DFT results

crystal, space group, case, functional, result
Zr8C4O, #115, -, optPBE-vdW, density of states within about 0.4 eV of the Fermi level 0.542 states/eV per atom
Y2ScIrGa3Ge2, #38, -, HSE, density of states within about 0.4 eV of the Fermi level 0.222 states/eV per atom
Y4Co4Ga, C2/m, "neutral Co vacancy (10-fold site), 27-atom cell", HSE, density of states within about 0.4 eV of the Fermi level 0.541 states/eV per atom
Sr5Pd2In, #69, "La substitutional on Sr (3-fold site), 1 in 20", HSE, density of states within about 0.4 eV of the Fermi level 0.456 states/eV per atom
C54 titanium disilicide, -, "Ce substitutional on Ti, 1 in 12", GGA-PBEsol, density of states within about 0.4 eV of the Fermi level 0.493 states/eV per atom
Mo3Al8, #12, "Si substitutional on Al (site 2 of 4), 1 in 24", SG4, density of states within about 0.4 eV of the Fermi level 0.225 states/eV per atom
Mn3Fe4Pd3Ni4, #99, -, BEEF-vdW, density of states within about 0.4 eV of the Fermi level 0.872 states/eV per atom; spin polarisation near the Fermi level -63.27 %; largest spin moment on one atom 3.807 μB
ordered MoGe0.5Si1.5, #99, "Pb substitutional on Ge, 1 in 4", r²SCAN, density of states within about 0.4 eV of the Fermi level 0.133 states/eV per atom
Ca2Cu3NiAs4, #115, "neutral Cu vacancy (5-fold site), 30-atom cell", GGA-PBEsol, density of states within about 0.4 eV of the Fermi level 0.414 states/eV per atom
Ba2Ag6In, #164, -, GGA-PBEsol, density of states within about 0.4 eV of the Fermi level 0.441 states/eV per atom; shear modulus (Hill average) 12.63 GPa; Young's modulus (Hill average) 35.17 GPa; elastic constant C11 63.77 GPa; elastic constant C12 43.46 GPa; elastic constant C13 52.47 GPa
TiNbNi, #46, -, r²SCAN, density of states within about 0.4 eV of the Fermi level 1.055 states/eV per atom
WCoGe2Si2, #123, "Ga substitutional on Si, 25% Ga", vdW-DF-cx, density of states within about 0.4 eV of the Fermi level 0.296 states/eV per atom